6-atom Mn cluster on the bare, p(2×2)-reconstructed Si(100) surface with buckled dimers, lowest-energy structure found, unreacted with the surface | rev-vdW-DF2 (remark: the same calculation in r2SCAN+rVV10 missed its lab check; an atom lies within the surface; the flat form isn't level) | binding energy per atom against free atoms (positive if bound): 3.21 eV | energy to split into adsorbed clusters of 3 and 3 atoms: 1.40 eV
ordered Hf₀.₅Zr₀.₅O₂ in Cmmm, No. 65, gold interstitial, Δμ_i = 0 for all elements, relative to the elemental phases | rev-vdW-DF2 with HSE06 band edges (remark: a lower state may be missing; not checked against measurements) | formation energy with Fermi level in mid gap: 4.57 eV | most stable charge with Fermi level in mid gap: 1 e
F on N's site in a stack of amorphous HfO₂ between TiN(001) electrodes, interface 1, first electrode layer from the oxide, 5 titanium neighbours, N = 8.6×10¹³ cm⁻² | r2SCAN (remark: one site in one model; not checked against measurements) | formation energy at the electrode's Fermi level (against F2 molecules and N2 molecules): -1.89 eV
acetic acid adsorbed on bare TaC(100), coverage 0.78 per nm², intact | r2SCAN+rVV10 | deformation energy of the surface: 0.85 eV | deformation energy of the adsorbate: 3.16 eV | interaction energy of the deformed adsorbate and surface: -5.37 eV | nonlocal dispersion term of the adsorption energy: -0.38 eV
monoclinic Ga₂O₃, oxygen self-interstitial paired with a hydrogen interstitial, total magnetic moment 1 μB for q = 0 and 0 μB for q = -1, metastable configuration at q = -1 | DD-r2SCAN (remark: one charge is never the lowest (negative U)) | mass-weighted displacement ΔQ between the charge states (0/-1): 4.03 amu^½ Å | largest displacement of an atom between the charge states (0/-1): 0.36 Å
bare C54-TiSi2(001), Cl atom (in Cl2Sn; bonded to Sn, and to Ti of the surface; one of 2 alike) of reacted SnCl4 (split into Cl2Sn (on Si and Ti) and 2 × Cl (on Ti)), coverage 0.64 per nm² | RPBE ΔSCF on r2SCAN+rVV10 geometries (remark: not checked against measurements; the thin slab distorts; the surface is metastable, as it has a lower form; other products may be lower) | core-level Cl 2p3/2 binding-energy shift (relative to Cl bonded to Sn in gaseous SnCl4, after adding the adsorbate-free surface's work function): -4.04 eV
Ta at the Σ19 (331)[1-10] symmetric tilt grain boundary in fcc Cu, substituting for Cu 1.8 Å from the boundary plane, one solute atom per 1.11 nm² | r2SCAN (remark: this method missed its lab check) | segregation energy from a substitutional site in bulk Cu (negative if bound): -0.07 eV
amorphous In-Ga-Zn oxide (In:Ga:Zn = 2:3:1), Ga atom (neighbours O at 1.83, 1.85 and 1.96 Å; H at 1.59 Å; nearest metal Ga at 2.86 Å; 1.59 Å from the defect) at an O vacancy holding two H (charge +2; as one H on metal and a hydroxyl; the missing O was bonded to 1 In and 2 Ga; nearest metals Ga at 1.8 Å, In at 2.2 Å, Ga at 2.5 Å, Ga at 3.4 Å and Ga at 3.8 Å) | LAK ΔSCF on r2SCAN geometries (remark: not checked against measurements; a learned potential made the glass; without the cell's charged background, about 0.2 eV higher per unit of positive charge) | core-level Ga 2p binding-energy shift (relative to its element's mean in the defect-free film): 0.52 eV
NH₂/NH-terminated β-Si₃N₄(0001) (6.0 NH₂ nm⁻², 6.0 NH nm⁻²), band of the N-H stretch of hydrogen-bonded NH bonded to two Si (the lower in wavenumber of 2 such; one mode per cell) at the reacting site after the step N-H* + SiCl4 → N-SiCl3* + HCl, in-plane cell area of 1.5 nm² | PBEsol (remark: the product may have lower forms) | mean length of the stretching bonds: 1.069 Å
clean α-Al₂O₃(0001) surface, Cl atom (bonded to Al of the surface) of reacted WCl6 (split into Cl5OW (with O from the slab, on Al) and Cl (on Al)), adsorbed at an areal density of 0.73/nm² | HSE06 ΔSCF on r2SCAN+rVV10 geometries (remark: not checked against measurements; other products may be lower) | core-level Cl 2p3/2 binding-energy shift (relative to Cl bonded to W in gaseous WCl6): -1.86 eV
amorphous Ga-Zn oxide (Ga:Zn = 1:5), Zn atom (bonded to 4 O; 2.82 Å from the defect) at interstitial H (charge -1; as H on metal; nearest metals Zn at 1.7 Å, Zn at 1.8 Å, Zn at 2.8 Å, Zn at 3.3 Å and Zn at 3.4 Å) | LAK on r2SCAN geometries (remark: such values missed their lab check; a learned potential made the glass; usually not the lowest form at this charge) | quadrupole coupling C_Q of ⁶⁷Zn: -33.6 MHz
formation of adsorbed Cp and H from adsorbed cyclopentadiene on the NiAl(100) slab terminated by aluminum | harmonic transition-state theory on r2SCAN+rVV10//rev-vdW-DF2 (remark: the same calculation in rev-vdW-DF2 missed its lab check on barriers) | log10 of the forward rate constant in s⁻¹ (200 °C): 2.9 | log10 of the forward rate constant in s⁻¹ (300 °C): 4.9 | log10 of the forward rate constant in s⁻¹ (400 °C): 6.3 | log10 of the backward rate constant in s⁻¹ (300 °C, per site at unit coverages): 1.3 | log10 of the reaction probability per collision from the gas (300 °C): 0.0
bare m-ZrO₂(001) surface, ordered monolayer of the amine C12H27N (R-NH2 → RNH2*, R = dodecyl) | r2SCAN+rVV10 on rev-vdW-DF2 geometries (remark: this kind of calculation missed its lab check; at one density or more, includes a rearrangement of the surface) | packing density with the lowest energy per molecule (out of 2.48 and 3.73): 2.48 molecules/nm²
wurtzite AlN with Mg on 16.7% of the cation sites and Si on 16.7% of the cation sites, (0001) film at -3% biaxial strain, one quasi-random Al32Mg8Si8N48 cell, uniform polarization reversal through the layered hexagonal structure | r2SCAN+rVV10 (remark: this method missed its lab check; real films switch at far lower fields) | intrinsic coercive field from the path's steepest slope (forward): 54.4 MV/cm | intrinsic coercive field from the path's steepest slope (backward): 55.5 MV/cm
OsSi in Pm-3m, No. 221, free-standing 1.87 nm thick (110) film, 9-layer slab at 300 K, current in the [001] direction | RPBE on rescaled r2SCAN geometries (remark: not checked against measurements) | ballistic conductance per width (Fermi level shifted by -0.2 eV): 17.6 G₀/nm | ballistic conductance per width (Fermi level shifted by -0.1 eV): 16.3 G₀/nm | ballistic conductance per width (Fermi level shifted by +0.1 eV): 14.9 G₀/nm | ballistic conductance per width (Fermi level shifted by +0.2 eV): 14.6 G₀/nm
O dangling bond (backed by one Si) with added H near the interface of amorphous SiO2 on monolayer MoS2, a-SiO₂ side of interface 1, d = 0.5 Å | r2SCAN+rVV10 (remark: one site in one model; a lower structure may be missing; the same calculation in HSE06 missed its lab check) | passivation reaction energy (negative if exothermic) exchanging atoms with H2 molecules (Fermi level at mid-gap of monolayer MoS2): -2.39 eV
monolayer MoS₂ with an adsorbed Mn_6 cluster, lowest-energy structure found, unreacted with the surface | rev-vdW-DF2 (remark: the same calculation in r2SCAN+rVV10 missed its lab check) | binding energy per atom against isolated adatoms (positive if bound): 0.93 eV | energy to detach one atom as an isolated adatom: 0.90 eV
pristine GaN(10-10), band of the antisymmetric Ga-N stretch of N bonded to three Ga and Si (the higher in wavenumber of 2 such; one mode per cell) at the reacting site after the step SiMe3(NMe2) → SiMe3* + NMe2*, in-plane cell area of 1.0 nm² | PBEsol (remark: the product may have lower forms) | harmonic wavenumber: 577 cm-1
Be diffusion along the coincidence interface of Rh(111) with O-terminated α-quartz SiO₂(0001), surface cell ratio 13:4, misorientation 13.9°, ε1 = -1.5% and ε2 = -1.5% in SiO₂ | RPBE (remark: the same calculation in r2SCAN missed its lab check; an idealized interface) | energy of the substitutional Be above the most stable state of Be there: 1.13 eV | energy of the Be interstitial or interstitialcy above the most stable state of Be there: 0.00 eV
bare Al(111), band of the antisymmetric Ru-C stretch of CH bonded to two C and Ru (mixed with the skeletal bend at CH bonded to two C and Ru; 2 modes per cell) at the reacting site after the step RuCp2 → Ru(C5H5)* + C5H5*, 1.1 nm² cell | PBEsol (remark: the product may have lower forms) | mean length of the stretching bonds: 2.231 Å
tetragonal SrTiO₃ in I4/mcm, No. 140, titanium vacancy paired with substitutional lanthanum on the strontium site, in the q = -3 charge state | r2SCAN | Bader charge of O (mean over 3 atoms 1.7 Å from the defect's centre): -1.22 e | Bader charge of O (one atom 3.1 Å from the defect's centre): -1.33 e | Bader charge of O (mean over 2 atoms 3.2 Å from the defect's centre, the lower in value of 2 sorts there): -1.33 e | Bader charge of O (mean over 3 atoms 3.2 Å from the defect's centre, the higher in value of 2 sorts there): -1.22 e | Bader charge of Ti (mean over 2 atoms 3.3 Å from the defect's centre): 2.25 e | Bader charge of O (one atom 3.4 Å from the defect's centre): -1.33 e
amorphous InGaZnO₄ with an amorphous SiO₂ overlayer (model #2), added F atom (bonded to 1 Si at 1.61 Å; 2.1 Å into the amorphous SiO2 from the interface) at an O vacancy with added 2 F (charge 0; 1.8 Å into the amorphous SiO2 from the interface) in a stack | r2SCAN ΔSCF on HSE06 geometries (remark: atoms' shifts narrowly missed their lab check; one small model of the interface) | core-level F 1s binding energy (from the valence band maximum of amorphous InGaZnO4, calibrated to one measured line): 684.90 eV
a-In-Ga-O (cation ratio In:Ga = 1:1), In atom (bonded to 5 O at 2.05 to 2.16 Å), quenched structure 8, no defects | r2SCAN with semicore states (remark: such values missed their lab check, which had only other elements; a learned potential made the glass) | quadrupole coupling C_Q of ¹¹⁵In: 292 MHz
amorphous In-Ga-Zn-O (In:Ga:Zn = 5:1:6), O atom (bonded to 3 In and 1 Zn; 3.87 Å from the defect) at interstitial H (charge +1; as a hydroxyl; nearest metals Zn at 2.4 Å, In at 2.5 Å, In at 2.6 Å, In at 2.7 Å and In at 3.0 Å) | r2SCAN (remark: such values missed their lab check; a learned potential made the glass; the structure isn't a minimum in HSE06) | quadrupole coupling C_Q of ¹⁷O: 3.10 MHz | field-gradient asymmetry η: 0.38